Simulation summary

1. CH2CHN on Al/Ni-terminated NiAl(110): rev-vdW-DF2 d(C_ads–Al_surf), shortest 2.05 angstrom, d(C_ads–Ni_surf), shortest 2.20 angstrom, d(N_ads–Al_surf), shortest 1.86 angstrom, d(N_ads–Ni_surf), shortest 1.96 angstrom, intra-adsorbate C–H bond length 1.10 angstrom, C-C bond length of the adsorbed species 1.48 angstrom
2. CH3CH2CH2 adspecies on the Al termination of RuAl(100): rev-vdW-DF2 d(C_ads–Al_surf), shortest 2.02 angstrom, C-C bond length of the adsorbed species 1.53 angstrom
3. CF adsorbed on the amorphous Al2O3 surface carrying 7.2 OH per square nanometre, molecular adsorption, coverage 0.90 nm⁻²: r2SCAN+rVV10 (remark: one small patch, and a learned potential made the glass; the surface is metastable, as it has a lower form; at best metastable, as a reacted form is lower in r2SCAN+rVV10; a bond of the surface opens) length of the shortest adsorbate-to-surface C-Al bond 1.93 angstrom, length of the shortest adsorbate-to-surface C-O bond 1.34 angstrom, largest change in d(C–F) from the free to the adsorbed molecule 0.106 angstrom
4. C2H4 adsorbed on the O-precovered Al-terminated θ-CuAl2(001) surface (10.9 O atoms/nm²), in-plane cell area 1.46 nm²: rev-vdW-DF2 (remark: the surface itself rearranges; the layer rearranges into a higher form than its reference, and a lower one may exist; the layer has a lower arrangement that the search missed; may include a further rebuilding of the surface) d(C_ads–Al_surf), shortest 1.98 angstrom, maximum C-H bond length within the adsorbate 1.12 angstrom, C-C bond length of the adsorbed species 1.53 angstrom
5. HCHO adspecies on the Al termination of Al3Ti(110): rev-vdW-DF2 d(C_ads–Al_surf), shortest 1.99 angstrom, d(O_ads–Al_surf), shortest 1.81 angstrom, d(O_ads–Ti_surf), shortest 2.15 angstrom, intra-adsorbate C–H bond length 1.10 angstrom, intra-adsorbate C–O bond length 1.47 angstrom